Formula & Symmetry & System & Method & Remark & Formation enthalpy [eV] \\
\hline
Ca-Mg-Cu compound CaMgCu & P31m & neutral Ca interstitial, supercell size: 27 atoms, reference: pure elements & LDA & doubtful: it includes the strain energy of another functional's geometry & 1.32 \\
CoO2Rb5Te & P4/mmm & neutral Rb vacancy (10-fold site), supercell size: 36 atoms, reference: pure elements & PBEsol & - & 0.88 \\
EuGa4 & I4/mmm & neutral Ga interstitial, 25-atom cell, Ga-rich & PBEsol & - & 2.87 \\
SSeSn & P3m1 & neutral S antisite on the Sn site (site 3 of 4), supercell size: 36 atoms, reference: pure elements & HSE06+D3(BJ) & doubtful: it includes the strain energy of another functional's geometry & 2.82 \\
LaRu2SiAs & I4mm & neutral As vacancy, 25-atom cell, from the pure elements & PET-OMAD-S (machine-learned potential) & - & 4.32 \\
magnesium metaniobate & P21/c & neutral O vacancy (site 3 of 3), supercell size: 36 atoms, reference: pure elements & SevenNet-0 (machine-learned potential) & - & 4.56 \\
Ag2HgS3SnTe & Cm & neutral Sn vacancy, supercell size: 32 atoms, reference: pure elements & PET-OMat-S (machine-learned potential) & - & 2.05 \\
Hf-Ir-Ga compound Hf5IrGa2 & Fmmm & neutral Ir vacancy, supercell size: 32 atoms, reference: pure elements & PBEsol & - & 3.95 \\